compound, space group, system, theory, result, lab value
TiZrTe4, P-3m1, -, r2SCAN+rVV10, mass density 6.20 g/cm³; decomposition energy (negative if stable) 11 meV atom⁻¹; energy of cohesion 4.42 eV atom⁻¹; density of states at the Fermi level 0.34 per eV per atom, -
La2CaGeCl4, P-3m1, -, r2SCAN+rVV10, mass density 3.79 g/cm³; decomposition energy (negative if stable) 30 meV atom⁻¹; energy of cohesion 4.78 eV atom⁻¹, -
ZrHg4Cl5, Cmmm, -, r2SCAN+D4, mass density 5.91 g/cm³; decomposition energy (negative if stable) 56 meV atom⁻¹; density of states at the Fermi level 0.08 per eV per atom, -
TiGe2O6, P312, spin polarization neglected, r2SCAN+rVV10, mass density 5.67 g/cm³; energy of cohesion 5.58 eV atom⁻¹, -
Pb2SrF6, P-3m1, -, r²SCAN, mass density 6.71 g/cm³; decomposition energy (negative if stable) 1 meV atom⁻¹; energy of cohesion 4.53 eV atom⁻¹, -
PbBi2Se4, R-3m, -, r2SCAN+rVV10, mass density 7.70 g/cm³; decomposition energy (negative if stable) 1 meV atom⁻¹; energy of cohesion 3.22 eV atom⁻¹, -
AuLi5O4, C2/m, -, r²SCAN, mass density 4.85 g/cm³; decomposition energy (negative if stable) -17 meV atom⁻¹; energy of cohesion 3.93 eV atom⁻¹, -
TlK2AsS3, P2_13, -, r2SCAN+rVV10, mass density 3.85 g/cm³; decomposition energy (negative if stable) 18 meV atom⁻¹; energy of cohesion 3.22 eV atom⁻¹, -
MgLi2Si, Fm-3m, -, r²SCAN, mass density 1.81 g/cm³; decomposition energy (negative if stable) 94 meV atom⁻¹; energy of cohesion 2.57 eV atom⁻¹; density of states at the Fermi level 0.16 per eV per atom, -
BaGe2 (barium digermanide), Fd-3m, -, r²SCAN, mass density 6.18 g/cm³; decomposition energy (negative if stable) 236 meV atom⁻¹; energy of cohesion 3.66 eV atom⁻¹; density of states at the Fermi level 0.40 per eV per atom, "BaGe2 (orthorhombic BaSi2 type, Pnma): density = 5.14 g/cm³"
PtCaH2, P4/mmm, -, r²SCAN, mass density 8.21 g/cm³; density of states at the Fermi level 0.23 per eV per atom, -
AuCaLiK2, P4/nmm, -, r²SCAN, mass density 2.59 g/cm³; decomposition energy (negative if stable) 27 meV atom⁻¹; energy of cohesion 2.11 eV atom⁻¹; density of states at the Fermi level 0.57 per eV per atom, -
Li2AlGe, Fm-3m, -, r²SCAN, mass density 3.12 g/cm³; decomposition energy (negative if stable) 191 meV atom⁻¹; energy of cohesion 2.82 eV atom⁻¹; density of states at the Fermi level 0.19 per eV per atom, -
Tl2Sr, P6_3/mmc, -, r²SCAN, mass density 8.71 g/cm³; decomposition energy (negative if stable) -47 meV atom⁻¹; energy of cohesion 2.43 eV atom⁻¹; density of states at the Fermi level 0.19 per eV per atom, -
HgBi2Se2Br4, C2/m, -, r²SCAN, mass density 6.63 g/cm³; decomposition energy (negative if stable) 19 meV atom⁻¹; energy of cohesion 2.34 eV atom⁻¹, -
HfGe2Te5, Cmcm, -, r2SCAN+rVV10, mass density 6.60 g/cm³; decomposition energy (negative if stable) 33 meV atom⁻¹; energy of cohesion 3.80 eV atom⁻¹, -